| Compound | System | Functional | Distance from Al to its nearest bonded C neighbour [angstrom] | Maximum Al–C bond length [angstrom] | Length of the Al–Cl bond [angstrom] | Al(adsorbate)-O(surface) bond distance [angstrom] | Δz above the uppermost heavy atom of the adsorbate-free surface [angstrom] |
|---|---|---|---|---|---|---|---|
| bare anatase TiO2(101) | Al atom (bonded to 2 C and Cl, and to O of the surface) of intact adsorbed AlMe2Cl, coverage 0.86 per nm² | r2SCAN+rVV10 | 1.95 | 1.97 | 2.28 | 1.84 | 1.7 |